At the rev-vdW-DF2 level, O3/TiC(100), clean surface (coverage 0.82 per nm², intact) (remark: at best metastable, as a reacted form is lower in r2SCAN+rVV10) shows a shortest bond from adsorbate O to surface Ti of 1.97 Å. According to HISS, a V_N–S complex near the SiO2/polar GaN interface (1.3 Å into the GaN from interface 1, the Ga face, (0001), of GaN against SiO2) (remark: one site in one model; the same calculation in HSE06 missed its lab check) has a transition level above valence band of GaN (0/-1) of 3.77 eV. At the r2SCAN+rVV10 with HSE06 band edges level, potassium incorporated on the lead sublattice (K_Pb) in galena (PbS) [Fm-3m, cubic] (in the growth that favours it most, with chemical potentials relative to the elements of -1.98 eV for K and -1.04 eV for Pb) (remark: not checked against measurements) shows a formation energy with Fermi level at valence band top (charge -1) of -0.08 eV and a formation energy with Fermi level in mid gap of -0.48 eV. At the r²SCAN level, a Ga atom (bonded to 5 O; 3.51 Å from the defect) at interstitial H (charge -1; as a hydroxyl; nearest metals Ga at 2.3 Å, Ga at 2.6 Å, In at 2.7 Å, Ga at 2.8 Å and Ga at 3.1 Å) in amorphous ternary oxide containing indium and gallium in a mole ratio of 1 to 5 (remark: not checked against measurements; a learned potential made the glass; metals trap two of the electrons, and in HSE06 such forms are almost never as stable as charge +1; without the cell's charged background, about 0.2 eV higher per unit of positive charge; with the core hole its sign may differ) shows an initial-state Ga 1s binding-energy shift (relative to its element's mean in the defect-free film) of 0.02 eV and an initial-state Ga 1s binding-energy shift (relative to the same atom without the defect) of -0.03 eV. At the G0W0@ωB97X-D3(BJ)//ωB97X-D3(BJ) level, gaseous MgH(NiPr2) (name: (diisopropylamido)hydridomagnesium) (remark: not checked against measurements) shows a binding energy of occupied level 14 (counted from the highest, with levels of like energy grouped) of 18.0 eV, a binding energy of occupied level 15 (counted from the highest, with levels of like energy grouped) of 19.5 eV, a binding energy of occupied level 16 (counted from the highest, with levels of like energy grouped) of 22.4 eV, a binding energy of occupied level 17 (counted from the highest, with levels of like energy grouped) of 22.8 eV, a binding energy of occupied level 18 (counted from the highest, with levels of like energy grouped) of 24.9 eV and a binding energy of occupied level 19 (counted from the highest, with levels of like energy grouped) of 27.0 eV. At the LC-ωPBE-D3(BJ)/SMD//B3LYP-D4 level, the aqueous cleavage of the Ge-H bond of GeH2(GeH3)-H (a cluster model of germanium) by acid hydrolysis with H3O⁺ (3 further explicit waters, etchant at 1 mol/L, direct path with no adduct) (remark: this method missed its lab check; the change with temperature is unreliable; ωB97M-V's barriers for Ge and SiGe are far above those from measured etch rates) shows a log10 of the Eyring rate per bond in s⁻¹ (80 °C, 1 mol/L of etchant) of -10.6 and a log10 of the Eyring rate per bond in s⁻¹ (160 °C, 1 mol/L of etchant) of -7.9. According to optB88-vdW//rev-vdW-DF2, atomic F on F-precovered Ir(211) (12.8 F/nm²) (1.09 nm² cell) (remark: the same calculation in rev-vdW-DF2 missed its lab check on clean surfaces) has an adsorption energy (negative if bound) of -3.36 eV and a change in adsorption energy from the clean surface (positive if weaker) of 0.85 eV. At the r2SCAN on r2SCAN+rVV10 geometries level, an F atom (in C4HF6; bonded to C; F-C 1.36 Å; one of 3 alike) of reacted hexafluorobutadiene (turned into C4HF6 (with H from the slab, on Hf and O)) on OH-terminated m-HfO2(001) (7.6 bridging OH nm⁻²) (coverage 0.95 per nm²) (remark: other products may be lower) shows a Bader charge of F (ground state) of -0.67 e, a Bader charge of F (with the core hole, counting its charge) of 0.06 e, an adsorbate's gain of Bader electrons with the core hole (which overstates the charge transfer) of 0.20 and a range of the initial-state F 1s shifts over the like atoms (highest less lowest) of 0.09 eV. At the r²SCAN level, Si on Al's site next to Si on Al's site in zinc-blende AlAs [F-43m] (in its lowest form at each charge) (remark: the pair may not be bound; not checked against measurements) shows a transition level above valence band (+2/0) of 1.47 eV, a pressure coefficient of the transition level's height above the valence band (+2/0) of 6 meV/GPa and a pressure coefficient of the transition level's depth below the conduction band (+2/0) of -25 meV/GPa. At the RPBE//r2SCAN+rVV10 level, the etch step *PdBr + *Br → PdBr2(g) (the Pd is an adatom, and takes Br from the terrace) on Pd(111) with a terrace Br coverage of 1.0 nm⁻² (1.05 nm² cell) (remark: not checked against measurements; another form of the site takes a further ligand with no barrier; its electronic state is in doubt) shows a reaction energy (to the adsorbed products, before desorption) of -0.11 eV and a reaction energy (to the adsorbed product in its lowest form found) of -0.14 eV. At the RPBE on rescaled rev-vdW-DF2 geometries level, H out-diffusion at Si-terminated ZrSi2(021) (axes c < a < b, the most weakly bound atom of an adsorbed layer of 9.8 H atoms/nm² (6 per cell), with the others left on the surface, from its most stable site up to 2.58 Å deep to that on the surface) (remark: not checked against measurements) shows an overall barrier (without zero-point energy) of 0.21 eV. According to ωB97X-D3(BJ), the pre-reaction complex of the gas-phase protolysis Ta(CH3O)5 + HCl → Ta(CH3O)4Cl + CH3OH (singlet) has an entropy at 298 K and 1 bar relative to the separated reactants of -133.6 J/(mol K) and a total Hirshfeld charge on the first reactant's atoms of 0.09 e.